{"formula": "Mn2FeCo intermetallic", "sg": "I4/mmm", "case": "(1 0 0)-oriented surface, film thickness 5.2 Å", "xc": "PBEsol+DMFT", "calculated band-gap energy [eV]": 0.00}
{"formula": "tetragonal lead titanate", "case": "Cr-on-Ti substitution, 1 in every 8 substituted", "xc": "PBEsol+U", "total spin magnetic moment of the cell [μB]": 2, "largest on-site spin moment [μB]": 2.364}
{"formula": "Sb3Se2", "sg": "C2/m", "xc": "PET-MAD-S 1.6 (machine-learned potential)", "remark": "doubtful", "mean atomic volume [Å³/atom]": 28.2}
{"formula": "CoSeS", "sg": "P3m1", "xc": "TM", "DOS within ~0.2 eV of EF [states/eV per atom]": 0.606, "average electron speed at the Fermi level [10⁵ m/s]": 4.039}